Computed values

crystal, case, method, remark, result
gas-phase addition of SiH4 to Ta((CH3)3CN)(N(CH3)2)3 to give Ta((CH3)3CNH)(N(CH3)2)3(SiH3) (with SiH4 as the second reactant), -, PW6B95-D3(BJ)//ωB97X-D3(BJ), not checked against measurements, molar reaction enthalpy Δ_rH at T = 298 K 17.9 kJ/mol
gas-phase H2S oxidative addition at the rhodium center of [Rh(acac)(CO)] affording [RhH(acac)(SH)(CO)], acac: acetylacetonate, PBE0-D3(BJ)//ωB97X-D3(BJ), the same calculation in ωB97M-V missed its lab check on transition metals' reaction enthalpies, molar reaction enthalpy Δ_rH at T = 298 K -119.8 kJ/mol
gas-phase SiHCl3 activation by Rh(CH2CHCH2)(CO) through oxidative addition to yield RhH(CH2CHCH2)(SiCl3)(CO), -, ωB97M-V//ωB97X-D3(BJ), this method missed its lab check on transition metals' reaction enthalpies; the bond is only partly broken in the product, molar reaction enthalpy Δ_rH at T = 298 K -157.1 kJ/mol; Gibbs free energy of reaction at 100 °C and 1 bar -89.7 kJ/mol; Gibbs free energy of reaction at 200 °C and 1 bar -71.1 kJ/mol; Gibbs free energy of reaction at 300 °C and 1 bar -52.5 kJ/mol; Gibbs free energy of reaction at 400 °C and 1 bar -34.1 kJ/mol
gas-phase abstraction Rh(MeCp)(chd) + NH2 → Rh(cyclo[C(CH2)CHCHCHCH])(chd) + NH3, "chd: 1,3-cyclohexadiene", PBE0-D3(BJ)//ωB97X-D3(BJ), the same calculation in ωB97M-V missed its lab check on transition metals' reaction enthalpies, molar reaction enthalpy Δ_rH at T = 298 K -67.3 kJ/mol
gas-phase ligand exchange Sc(Me-amd)Cp2 + SiH2Cl2 → ScCp2Cl + SiH2ClN(C(CH3)(NCH3))(CH3), "Me-amd: N,N'-dimethylacetamidinate", PW6B95-D3(BJ)//ωB97X-D3(BJ), not checked against measurements, molar reaction enthalpy Δ_rH at T = 298 K -9.5 kJ/mol
the gas-phase ligand exchange BHBr2 + BH3 → BH2Br + BH2Br, -, CCSD(T)//ωB97X-D3(BJ), not checked against measurements, molar reaction enthalpy Δ_rH at T = 298 K -12.3 kJ/mol
vapor-phase conversion of ScBr3 to Sc((CH3)3CNH)Br2 by protonolysis with (CH3)3CNH2 (byproduct HBr), -, PBE0-D3(BJ)//ωB97X-D3(BJ), the same calculation in ωB97M-V missed its lab check on transition metals' reaction enthalpies, molar reaction enthalpy Δ_rH at T = 298 K 81.0 kJ/mol
gas-phase reaction Ta(CH3O)2(CH3)Cl2 + CH3OH → Ta(CH3O)3Cl2 + CH4, -, PBE0-D3(BJ)//ωB97X-D3(BJ), the same calculation in ωB97M-V missed its lab check on transition metals' reaction enthalpies, molar reaction enthalpy Δ_rH at T = 298 K -146.3 kJ/mol
gas-phase protolysis AlH(CH3CH(CH3)O)(CH3) + H2 → AlH2(CH3CH(CH3)O) + CH4, -, CCSD(T)//ωB97X-D3(BJ), -, molar reaction enthalpy Δ_rH at T = 298 K -10.9 kJ/mol
gas-phase reaction CH3CH2NCH2 → C2H4 + CH2NH, -, r2SCAN-D4//PBE0-D3(BJ), not checked against measurements, enthalpy change for the reaction at 298 K 99.7 kJ/mol
gas-phase reaction RuI3 + SiH4 → RuHI2 + SiH3I, -, CCSD(T)//PBE0-D3(BJ), not checked against measurements; the program warned about an electronic state, ΔH(298 K) of reaction 2.8 kJ/mol
gas-phase ligand-exchange reaction IrCl(CO)3 + SiH3N(CH3)2 → Ir(N(CH3)2)(CO)3 + SiH3Cl, -, r2SCAN-D4//ωB97X-D3(BJ), not checked against measurements, molar reaction enthalpy Δ_rH at T = 298 K 33.0 kJ/mol
gas-phase abstraction Ir(EtCp)(CO)2 + Cl → Ir(cyclo[C(CH2CH2)CHCHCHCH])(CO)2 + HCl, -, ωB97M-V//ωB97X-D3(BJ), this method missed its lab check on transition metals' reaction enthalpies, molar reaction enthalpy Δ_rH at T = 298 K -7.5 kJ/mol; Gibbs free energy of reaction at 100 °C and 1 bar -18.8 kJ/mol; Gibbs free energy of reaction at 200 °C and 1 bar -22.3 kJ/mol; Gibbs free energy of reaction at 300 °C and 1 bar -25.9 kJ/mol; Gibbs free energy of reaction at 400 °C and 1 bar -29.5 kJ/mol
the gas-phase protolysis Cu(hfac)(vtms) + CH3OH → Cu(CH3O)(vtms) + Hhfac, "Hhfac: hexafluoroacetylacetone (enol), hfac: hexafluoroacetylacetonate, vtms: vinyltrimethylsilane, SiC5H12", ωB97M-V//ωB97X-D3(BJ), this method missed its lab check on transition metals' reaction enthalpies, molar reaction enthalpy Δ_rH at T = 298 K 140.2 kJ/mol; Gibbs free energy of reaction at 100 °C and 1 bar 128.6 kJ/mol; Gibbs free energy of reaction at 200 °C and 1 bar 125.3 kJ/mol; Gibbs free energy of reaction at 300 °C and 1 bar 122.0 kJ/mol; Gibbs free energy of reaction at 400 °C and 1 bar 118.7 kJ/mol
gas-phase abstraction MoH2(EtCp)2 + NH2 → MoH(EtCp)2 + NH3, -, ωB97M-V//ωB97X-D3(BJ), this method missed its lab check on transition metals' reaction enthalpies, molar reaction enthalpy Δ_rH at T = 298 K -171.4 kJ/mol; Gibbs free energy of reaction at 100 °C and 1 bar -171.3 kJ/mol; Gibbs free energy of reaction at 200 °C and 1 bar -171.1 kJ/mol; Gibbs free energy of reaction at 300 °C and 1 bar -170.7 kJ/mol; Gibbs free energy of reaction at 400 °C and 1 bar -170.2 kJ/mol
metathesis reaction InH(CH3)2 + BH3 → InH2(CH3) + BH2CH3 in the gas phase, -, CCSD(T)//ωB97X-D3(BJ), not checked against measurements, molar reaction enthalpy Δ_rH at T = 298 K -27.1 kJ/mol
metathesis reaction TiBr4 + In(CH3)3 → Ti(CH3)Br3 + In(CH3)2Br in the gas phase, -, PBE0-D3(BJ)//ωB97X-D3(BJ), not checked against measurements, molar reaction enthalpy Δ_rH at T = 298 K -20.8 kJ/mol
the gas-phase ligand exchange PtH(CH3)2Cp + SiH4 → PtH2(CH3)Cp + SiH3CH3, -, ωB97M-V//ωB97X-D3(BJ), not checked against measurements, molar reaction enthalpy Δ_rH at T = 298 K -63.4 kJ/mol; Gibbs free energy of reaction at 100 °C and 1 bar -66.9 kJ/mol; Gibbs free energy of reaction at 200 °C and 1 bar -68.1 kJ/mol; Gibbs free energy of reaction at 300 °C and 1 bar -69.4 kJ/mol; Gibbs free energy of reaction at 400 °C and 1 bar -70.7 kJ/mol